hexagonal Ni₂Ge (P6₃/mmc), Cd_Ge, substituted fraction x = 1/12 by vdW-DF2 → electronic DOS in a window of about ±0.4 eV centered on the Fermi energy 0.566 states/eV per atom
L12 AuCu3 (Pm-3m) by optB86b-vdW → electronic DOS in a window of about ±0.4 eV centered on the Fermi energy 0.290 states/eV per atom